Q: What does transition-state theory on optB88-vdW//r²SCAN+rVV10 give for the reaction Al(iBu)3 → C12H26Al* + H* (by C-H scission; Al(iBu)3 = triisobutylaluminium) at a full inhibitor layer of butanethiol (bound by BuSH → C4H9S* + ½ H2; 6.1 per nm²), less one molecule per cell, on W (110), bare (1.48 nm² surface unit cell, gas-phase pressure of 10 Pa) (remark: not checked against measurements; an unconfirmed saddle; the reference layer relaxed to a lower form; with estimated vibrations)?
A: The E<sub>a</sub>(from adsorbed state, 250 °C) in the Arrhenius rate law is 1.06 eV, the log k (base 10, k in s⁻¹) for the surface reaction from the adsorbed state at 250 °C is 1.6, the decadic logarithm of the reverse reaction rate constant, k in s⁻¹, at 250 °C is 9.0 and the log10 of the reactive sticking probability at 250 °C is -9.2.

Q: What does transition-state theory on ωB97M-V//r²SCAN+rVV10 give for the reaction O-H* + ZrCl4 → O-ZrCl3* + HCl at a full inhibitor layer of (dimethylamino)trimethylsilane (bound by SiMe3(NMe2) + H* → SiC3H9* + C2H7N; 2.5 per nm²), less one molecule per cell, on a-HfO<sub>2</sub> (6.7 OH/nm²) (1.19 nm² surface unit cell, gas-phase pressure of 10 Pa) (remark: not checked against measurements; one patch of a glass that a learned potential made; with estimated vibrations)?
A: The E<sub>a</sub>(from adsorbed state, 250 °C) in the Arrhenius rate law is 1.04 eV, the log k (base 10, k in s⁻¹) for the surface reaction from the adsorbed state at 250 °C is 3.0, the decadic logarithm of the reverse reaction rate constant, k in s⁻¹, at 250 °C is 8.6 and the log10 of the reactive sticking probability at 250 °C is 0.0.

Q: What does transition-state theory on r²SCAN+rVV10 give for the reaction Ru(EtCp)(NC4H4) → C11H12NRu* + H* (by C-H scission, on the surface's metal atoms; Ru(EtCp)(NC4H4) = (ethylcyclopentadienyl)(pyrrolyl)ruthenium) at a full inhibitor layer of acetic acid (bound by AcOH → C2H3O2* + ½ H2; 5.6 per nm²) on bare TiN(100) surface (1.78 nm² surface unit cell, gas-phase pressure of 10 Pa) (remark: not checked against measurements; from a constrained structure, not a true saddle; its electronic state is in doubt; with estimated vibrations)?
A: The E<sub>a</sub>(from adsorbed state, 250 °C) in the Arrhenius rate law is 4.23 eV, the log10 A (s⁻¹), reaction from the adsorbed state, 250 °C is 13.1, the log k (base 10, k in s⁻¹) for the surface reaction from the adsorbed state at 250 °C is -27.6 and the log10 of the reactive sticking probability at 250 °C is -40.8.

Task: estimate the transition-state theory on rev-vdW-DF2//r²SCAN+rVV10 result for the reaction MoCl5 → MoCl4* + Cl* on Ru (10-10), bare (0.92 nm² surface unit cell, gas-phase pressure of 10 Pa) (remark: this method missed its lab check on sticking probabilities; its electronic state is in doubt; r2SCAN+rVV10's magnetism here may be an artefact).
Answer: E<sub>a</sub>(from adsorbed state, 250 °C) in the Arrhenius rate law 0.23 eV, log k (base 10, k in s⁻¹) for the surface reaction from the adsorbed state at 250 °C 10.7 and log10 of the reactive sticking probability at 250 °C 0.0

Q: What does transition-state theory on rev-vdW-DF2//r²SCAN+rVV10 give for the reaction Ru(EtCp)* + H2 → RuH(EtCp)* + H* (with that H on an atom that held the fragment) on methylated amorphous SiO2 (a model of SiOCH), with 2.8 Si-CH3 and 1.4 OH per nm², carrying the product of O-H* + Ru(EtCp)(NC4H4) → O-Ru(EtCp)* + pyrrole (1.45 nm² surface unit cell, gas-phase pressure of 10 Pa) (remark: not checked against measurements; one patch of a glass that a learned potential made; the reference surface relaxed to a lower form; the slab may have a lower form)?
A: The E<sub>a</sub>(from adsorbed state, 250 °C) in the Arrhenius rate law is 0.97 eV, the log k (base 10, k in s⁻¹) for the surface reaction from the adsorbed state at 250 °C is 3.7 and the log10 of the gross forward rate per site in s⁻¹ at 250 °C, not corrected for the reverse reaction is -3.2.

Q: What does transition-state theory on rev-vdW-DF2//r²SCAN+rVV10 give for the reaction [C5H4N]* + Ru(PhEt)(Et-chd) → [C5H4N]Ru(PhEt)* + Et-chd (Ru(PhEt)(Et-chd) = (1-ethyl-1,4-cyclohexadiene)(ethylbenzene)ruthenium) at a full inhibitor layer of pyridine (bound by pyridine → C5H4N* + ½ H2; 4.7 per nm²), less one molecule per cell, on Cu (111), bare (1.48 nm² surface unit cell, gas-phase pressure of 10 Pa) (remark: not checked against measurements; from a constrained structure, not a true saddle; with estimated vibrations)?
A: The E<sub>a</sub>(from adsorbed state, 250 °C) in the Arrhenius rate law is 2.81 eV, the log k (base 10, k in s⁻¹) for the surface reaction from the adsorbed state at 250 °C is -11.2 and the log10 of the reactive sticking probability at 250 °C is -23.7.